| compound | system | theory | result |
|---|---|---|---|
| two Sc atoms substituting for Al, paired, at the 180° domain wall on (101̄0) in wurtzite AlN | IDB*, zigzag orientation, q = 0, defect components at r1 = (0.333, 0.667, 0) and r2 = (-0.667, -0.333, 0) (non-polar parent cell), wall cross-section 185 Å² per defect | r2SCAN+rVV10 | shortest bond of Sc (at its best place at the wall) 2.02 Å; Bader charge of Sc (at its best place at the wall) 1.87 e; shortest bond of Sc (in its preferred domain) 2.02 Å; Bader charge of Sc (in its preferred domain) 1.87 e |
| B_Al–Sc_Al defect pair at the (112̄0) 180° domain wall in wurtzite AlN | IDB in the armchair configuration, complex in the 0 charge state occupying (0.333, 0.667, 0) and (-0.667, -0.333, 0) of the nonpolar parent structure, one every 107 Å² of wall | r2SCAN+rVV10 | shortest bond of Sc (in its preferred domain) 2.03 Å; Bader charge of Sc (in its preferred domain) 1.88 e |